First-principles data

(0001) face of beta-Si3N4 carrying 6.0 NH2 and 6.0 NH groups per square nanometer, etch step (*N)2(*NH)GeF + HF(g) + H2O(g) → (*N)2GeF2···*NH2 + H2O(g) (HF adding across the Ge-N back bond (to *NH), with H2O as the proton's relay; Ge in place of the reacting Si atom), simulation cell of 1.50 nm²; r2SCAN+rVV10 (remark: charges from the smooth valence density); net atomic charge of the reacting Ge in the TS from Bader analysis 2.27 e; net atomic charge of the reacting N in the TS from Bader analysis -1.68 e; net atomic charge of the reacting F in the TS from Bader analysis -0.82 e; net atomic charge of the reacting O in the TS from Bader analysis -1.31 e